Computed values

An O atom (bonded to 3 In and 1 Zn; to 2 In and 1 Zn without the defect; 3.79 Å from the defect) at interstitial H (charge -1; as a hydroxyl; nearest metals Zn at 2.4 Å, Ga at 2.4 Å, Ga at 2.8 Å, Ga at 3.4 Å and Ga at 3.6 Å) in non-crystalline InGaZnO4 formed by cooling at 270 kelvin per picosecond was studied in HSE06 on r2SCAN geometries (remark: such values missed their lab check; a learned potential made the glass; metals trap two of the electrons, and in HSE06 such forms are almost never as stable as charge +1; includes a lasting rearrangement of the glass), where its ¹⁷O quadrupolar coupling constant C_Q equals -1.03 MHz.